{"compound": "Ir3RuCu2", "space_group": "P4mm", "method": "SevenNet-l3i5 (machine-learned potential)", "remark": "without LO-TO splitting", "top zone-centre optical mode [cm⁻¹]": 229}
{"compound": "MoCu3S4", "space_group": "No. 215", "method": "r2SCAN", "density of states N(E) averaged over approximately E_F ± 0.2 eV [states/eV per atom]": 0.518, "spin polarization near the Fermi level [%]": 99.30, "G_Hill [GPa]": 18.73, "Hill Young's modulus E_H [GPa]": 48.88, "elastic constant C11 [GPa]": 66.48, "elastic constant C12 [GPa]": 29.34}
{"compound": "C4H4N8O2", "space_group": "P21/c", "system": "-2.4% uniaxial strain along [001]", "method": "HSE06+D3", "electron effective mass m* [mₑ]": 4.47}
{"compound": "InScPt2Ga2", "space_group": "No. 164", "system": "pressure: 7.5 GPa", "method": "r2SCAN", "calculated bandgap energy [eV]": 0.00}
{"compound": "CrV2MoN4", "space_group": "No. 164", "system": "P-3m1 site ordering, fraction of unlike pairs = 18%", "method": "RPA@r2SCAN", "relative energy taking the P3m1 atomic ordering with 9% unlike-species pairs as zero [meV/atom]": -45.91}
{"compound": "ReFe", "space_group": "No. 51", "method": "PET-OMat-S (machine-learned potential)", "softest optical mode frequency at q = 0 (negative if unstable) [cm⁻¹]": 71.97}
{"compound": "Pt3AuSn8", "space_group": "No. 148", "system": "pressure: 6 GPa", "method": "r2SCAN", "cell volume per atom [A^3/atom]": 22.6}
{"compound": "CrMn2", "space_group": "No. 227", "method": "vdW-DF3-opt1", "density of states N(E) averaged over approximately E_F ± 0.2 eV [states/eV per atom]": 1.413}
{"compound": "In4Sn4Bi3Sb", "space_group": "No. 215", "system": "pressure: 0.5 GPa", "method": "PET-OMat-S (machine-learned potential)", "cell volume per atom [A^3/atom]": 34.1}
{"compound": "Hf2Ta3Al6", "space_group": "No. 65", "method": "PET-OMAD-S (machine-learned potential)", "G_Hill [GPa]": 72.02, "Hill Young's modulus E_H [GPa]": 183.8, "ν_H": 0.276, "aggregate compressional wave velocity V_P [km s⁻¹]": 4.958, "transverse sound velocity v_t of the polycrystalline aggregate [km s⁻¹]": 2.757, "elastic Debye temperature θ_D [K]": 356.1}
{"compound": "CsCl-type TaMo", "system": "with the lattice vectors of MoW", "method": "GW (G0W0@PBEsol)", "calculated bandgap energy [eV]": 0.00}
{"compound": "C2H8ClNOGe", "space_group": "No. 2", "system": "with the lattice vectors of C2H8ClNOSi", "method": "r2SCAN+D3(BJ)", "calculated bandgap energy [eV]": 4.53}